{"compound": "reaction IrBr(CO)2(g) → Ir(CO)2(g) + Br(g)", "method": "PBE0-D3(BJ)//ωB97X-D3(BJ)", "remark": "not checked against measurements; includes a large, rough spin-orbit shift", "bond strength (BDE, 0 K) [eV]": 3.49}
{"compound": "reaction TeOF3(g) → TeF3(g) + O(g)", "method": "PBE0-D3(BJ)//ωB97X-D3(BJ)", "remark": "not checked against measurements", "bond strength (BDE, 0 K) [eV]": 2.91}
{"compound": "gas-phase dissociation SbHMe → SbH + CH3", "method": "CCSD(T)//ωB97X-D3(BJ)", "remark": "not checked against measurements", "bond strength (BDE, 0 K) [eV]": 2.14}
{"compound": "gas-phase dissociation MoCp2F2 → MoCp2F + F", "method": "r2SCAN-D4//ωB97X-D3(BJ)", "remark": "not checked against measurements", "bond strength (BDE, 0 K) [eV]": 4.13}
{"compound": "gas-phase dissociation IrMe(CO)2 → IrMe(CO) + CO", "method": "r2SCAN-D4//ωB97X-D3(BJ)", "remark": "not checked against measurements", "bond strength (BDE, 0 K) [eV]": 2.28}
{"compound": "the gas-phase dissociation Co(CO)2(NO) → Co(CO)(NO) + CO", "method": "CCSD(T)//ωB97X-D3(BJ)", "remark": "not checked against measurements; some of this molecule's thresholds have a large triples correction", "bond strength (BDE, 0 K) [eV]": 1.62}
{"compound": "the gas-phase dissociation Mo(NtBu)2Br → Mo(NtBu)2 + Br", "method": "ωB97M-V//ωB97X-D3(BJ)", "remark": "not checked against measurements; a ground state's spin is unsure", "bond strength (BDE, 0 K) [eV]": 4.08}
{"compound": "gas-phase dissociation Hf(NMe2)(OH)2 → Hf(OH)2 + NMe2", "method": "ωB97M-V//ωB97X-D3(BJ)", "remark": "not checked against measurements", "bond strength (BDE, 0 K) [eV]": 3.65}
{"compound": "reaction Rh(N2)(g) → Rh(g) + N2(g)", "method": "r2SCAN-D4//ωB97X-D3(BJ)", "remark": "not checked against measurements; a ground state's spin is unsure; an atom's spin-orbit lowering may be too small", "bond strength (BDE, 0 K) [eV]": 1.03}
{"compound": "the gas-phase dissociation MoO(OH)2 → MoO(OH) + OH", "method": "PBE0-D3(BJ)//ωB97X-D3(BJ)", "remark": "not checked against measurements; a ground state's spin is unsure", "bond strength (BDE, 0 K) [eV]": 4.28}
{"compound": "the gas-phase dissociation TiH2F → TiH2 + F", "method": "CCSD(T)//ωB97X-D3(BJ)", "remark": "not checked against measurements", "bond strength (BDE, 0 K) [eV]": 6.49}
{"compound": "reaction TeO2Cl2(g) → TeO2Cl(g) + Cl(g)", "method": "PBE0-D3(BJ)//ωB97X-D3(BJ)", "remark": "not checked against measurements", "bond strength (BDE, 0 K) [eV]": 2.20}